Computed values

1. V-Pd-Pt compound VPd4Pt4 (I4/mmm): r2SCAN meta-GGA Vzz(Pt) -8.24 ×10²¹ V/m², Pt quadrupolar asymmetry parameter ηQ 0.16
2. cesium mercury fluoride (Cs2HgF4) (I4/mmm): r2SCAN meta-GGA Vzz(Hg) -12.0 ×10²¹ V/m², Hg quadrupolar asymmetry parameter ηQ 0.00
3. zirconium platinum carbide (Zr6PtC4) (Cmcm): r2SCAN meta-GGA Vzz(Pt) -34.2 ×10²¹ V/m², Pt quadrupolar asymmetry parameter ηQ 0.65
4. cesium mercury platinum chloride (Cs2HgPtCl6) (I4/mmm): r²SCAN+rVV10 Vzz(Hg) -51.1 ×10²¹ V/m², Hg quadrupolar asymmetry parameter ηQ 0.00, absolute value of eQV_zz/h at the mercury nucleus 479 MHz, Hg NQR frequency ν_NQR (highest line) 239 MHz